Calculations on Cs₃Sn₂Cl₇ [I4/mmm, No. 139] with r2SCAN+rVV10 shifted to the HSE06 gap yield a calculated energy difference ΔE (absorption onset minus band gap) of 0.00 eV, a photon energy at which the direct absorption coefficient reaches 10 μm⁻¹ of 2.54 eV, an α at 589 nm (direct transitions only) of 6.1 per μm and a limiting efficiency of a 0.5-micrometre-thick solar cell based on the direct absorption spectrum of 28.2 %. With r2SCAN+rVV10 shifted to the HSE06 gap, we obtain for BaCaFeSe₃ [Cmcm, No. 63] a calculated energy difference ΔE (absorption onset minus band gap) of 0.07 eV, a photon energy at which the direct absorption coefficient reaches 10 μm⁻¹ of 2.51 eV, an α at 589 nm (direct transitions only) of 0.00 per μm and a limiting efficiency of a 0.5-micrometre-thick solar cell based on the direct absorption spectrum of 10.4 %. With r2SCAN+rVV10 shifted to the HSE06 gap, we obtain for LiAg₂PdBr₆ [P1, No. 1] a calculated energy difference ΔE (absorption onset minus band gap) of 0.12 eV, a photon energy at which the direct absorption coefficient reaches 10 μm⁻¹ of 1.46 eV, an α at 589 nm (direct transitions only) of 8.7 per μm and a limiting efficiency of a 0.5-micrometre-thick solar cell based on the direct absorption spectrum of 29.5 %. With r2SCAN+rVV10 shifted to the HSE06 gap, we obtain for ZnIn2Se2S2 [C2] a calculated energy difference ΔE (absorption onset minus band gap) of 0.13 eV, a photon energy at which the direct absorption coefficient reaches 10 μm⁻¹ of 3.29 eV, an α at 589 nm (direct transitions only) of 0.00 per μm and a limiting efficiency of a 0.5-micrometre-thick solar cell based on the direct absorption spectrum of 16.8 %.